HSE06 ΔSCF on r2SCAN+rVV10 geometries predicts that a surface Hf atom (bonded to 6 O, and to O of the adsorbate; 3.0 Å below the adsorbate-free surface's top heavy atom) beside intact adsorbed MeOH on amorphous HfO2 surface with OH at an areal density of 6.7 nm⁻² (coverage = 0.84/nm2) (remark: its lab check passed, but had no case like this; one small patch, and a learned potential made the glass; less sure for a transition metal in a compound) has a core-level Hf 4f7/2 binding-energy shift (relative to the substrate's own line) of 0.43 eV.